According to optB88-vdW//rev-vdW-DF2, Ru(CO)4 adsorbed on Ru(0001) precovered with 7.9 CO per nm² (1.02 nm² cell) (remark: the same calculation in rev-vdW-DF2 missed its lab check on clean surfaces; a ligand is bound by another atom than usual) has an adsorption energy, with more negative values meaning stronger binding of -3.22 eV.

According to r2SCAN+rVV10//rev-vdW-DF2, Si2H6/CoSi2(111) (Si-terminated) with 4.0 Cp/nm² preadsorbed (1.49 nm² of surface per periodic cell) (remark: the same calculation in rev-vdW-DF2 missed its lab check on clean surfaces; the layer has a lower arrangement that the search missed) has an adsorption energy, with more negative values meaning stronger binding of -0.41 eV.

At the rev-vdW-DF2 level, CCTBA adsorbed on bare Al(111) (coverage 0.91 × 10¹⁴ cm⁻², molecular state) (remark: the same calculation in r2SCAN+rVV10 missed its lab check; at best metastable, as a reacted form is lower in r2SCAN+rVV10) shows an Ead (negative values indicate attraction to the surface) of -0.78 eV.

At the optB88-vdW//rev-vdW-DF2 level, CH2CO adsorbed on silicon-terminated RhSi(011) with the MnP structure (lattice axes b < a < c) and a precoverage of 15.2 Si per nm² (1.58 nm² of surface per periodic cell) (remark: the same calculation in rev-vdW-DF2 missed its lab check on clean surfaces) shows an adsorption energy, with more negative values meaning stronger binding of -1.96 eV and a shift in adsorption energy vs. the clean surface (positive if weaker) of -0.33 eV.

At the rev-vdW-DF2 level, HCl(ads) on NbSi2(10-12) (Si-term., 3.9 SiCl/nm² preadsorbed) (1.53 nm² of surface per periodic cell) (remark: this method missed its lab check on clean surfaces) shows an adsorption energy, with more negative values meaning stronger binding of -0.29 eV and a shift in adsorption energy vs. the clean surface (positive if weaker) of -0.05 eV.

At the r2SCAN+rVV10//rev-vdW-DF2 level, HBr adsorbed on the Br-precovered (6.4 nm⁻²), Si-terminated (112) surface of tetragonal WSi2 (1.24 nm² of surface per periodic cell) (remark: the same calculation in rev-vdW-DF2 missed its lab check on clean surfaces; the surface itself rearranges; the layer has a lower arrangement that the search missed) shows an adsorption energy, with more negative values meaning stronger binding of -0.24 eV and a shift in adsorption energy vs. the clean surface (positive if weaker) of 0.07 eV.

According to optB88-vdW//rev-vdW-DF2, Al(CH3)3(ads) on N(CH3)2-precovered Mo(110) with a N(CH3)2 areal density of 4.5 × 10^14 cm⁻² (1.12 nm² of surface per periodic cell) (remark: the same calculation in rev-vdW-DF2 missed its lab check on clean surfaces) has an adsorption energy, with more negative values meaning stronger binding of -0.61 eV.

At the RPBE-D3//r2SCAN+rVV10 level, NO on an aminated monoclinic HfO2(001) slab with 3.8 bridging NH2 and 3.8 bridging OH per nm² (coverage 0.95 × 10¹⁴ cm⁻², molecular state) (remark: not checked against measurements; the surface is metastable, as it has a lower form) shows an Ead (negative values indicate attraction to the surface) of -0.26 eV.

According to rev-vdW-DF2, Cl atom on the mixed Ni/Si-terminated NiSi(111) surface bearing 5.2 CH3/nm² (1.16 nm² of surface per periodic cell) (remark: this method missed its lab check on clean surfaces) has an adsorption energy, with more negative values meaning stronger binding of -3.10 eV and a shift in adsorption energy vs. the clean surface (positive if weaker) of 0.74 eV.

According to r2SCAN+rVV10, RuCp2 adsorbed on bare Rh(111) (coverage 1.01 per nm², intact) (remark: this method missed its lab check; partly dissociated, with a bond stretched by over 18%; at best metastable, as a reacted form is lower in r2SCAN+rVV10) has an Ead (negative values indicate attraction to the surface) of -2.32 eV.

According to r2SCAN+rVV10//rev-vdW-DF2, Si2H6 adsorbed on Co/Si-terminated CoSi(100) precovered with 4.3 PF3 per nm² (1.17 nm² cell) (remark: the same calculation in rev-vdW-DF2 missed its lab check on clean surfaces; the slab's lower magnetic state isn't used) has an adsorption energy, with more negative values meaning stronger binding of -1.30 eV.

At the r2SCAN+rVV10//rev-vdW-DF2 level, SiH2I2(ads) on TaSi2(10-12) (Si-term., 7.9 CH3O/nm² preadsorbed) (1.53 nm² of surface per periodic cell) (remark: the same calculation in rev-vdW-DF2 missed its lab check on clean surfaces; the surface itself rearranges; the layer rearranges into a lower form than its reference; an adsorbed state may be short-lived; it may split as it lands; the layer has a lower arrangement that the search missed; the search may have missed a lower arrangement of the layer; may include a further rebuilding of the surface) shows an adsorption energy, with more negative values meaning stronger binding of -0.41 eV.

According to RPBE-D3//r2SCAN+rVV10, Ta(NMe2)5 adsorbed on hydroxylated bixbyite In2O3(111), with 3.4 bridging OH per nm² (coverage 0.56 × 10¹⁴ cm⁻², molecular state) (remark: not checked against measurements; the gap nearly closes, so it's sensitive to the cell and method; a bond of the surface opens) has an Ead (negative values indicate attraction to the surface) of -1.17 eV.

At the rev-vdW-DF2 level, AlH3(N(CH3)3) adsorbed on Al/Co-terminated CoAl(110) precovered with 3.3 PF3 per nm² (0.91 nm² of surface per periodic cell) (remark: this method missed its lab check on clean surfaces) shows an adsorption energy, with more negative values meaning stronger binding of -3.43 eV.

At the rev-vdW-DF2 level, Al(CH3)2Cl on Al/Rh-terminated RhAl(110) in the presence of preadsorbed chlorine (5.9 × 10¹⁴ atoms/cm²) (1.01 nm² of surface per periodic cell) (remark: this method missed its lab check on clean surfaces; the layer rearranges into a higher form than its reference, and a lower one may exist; an adsorbed state may be short-lived) shows an adsorption energy, with more negative values meaning stronger binding of -1.02 eV and a shift in adsorption energy vs. the clean surface (positive if weaker) of 0.61 eV.

According to optB88-vdW//rev-vdW-DF2, Al(N(CH3)2)3 adsorbed on Al/Sc-terminated Al3Sc(111) precovered with 5.4 I per nm² (2.03 nm² cell) (remark: the same calculation in rev-vdW-DF2 missed its lab check on clean surfaces; the surface itself rearranges) has an adsorption energy, with more negative values meaning stronger binding of -1.07 eV.